DFT results

With HSE06 on r2SCAN geometries, we obtain for S on C's site at the single Shockley stacking fault (4,2) on (0001) in SiC (P63mc) (6H polytype, Zhdanov numbers counted towards the Si face, charge 0) (remark: not checked against measurements; the cell has little or no gap; the charge may not stay on the guest; a lower structure may be missing) an E_seg at the site nearest the fault plane, negative for binding of -0.138 eV and a ΔE_seg (most favorable site near the fault, negative = segregation favored) of -0.482 eV. With RPBE on r2SCAN geometries, we obtain for Ca on Ru's site at the coherent twin boundary on (111) in Ru (Fm-3m) (remark: not checked against measurements; the reference site may not be converged) an E_seg at the site nearest the fault plane, negative for binding of 0.485 eV and a ΔE_seg (most favorable site near the fault, negative = segregation favored) of -0.143 eV.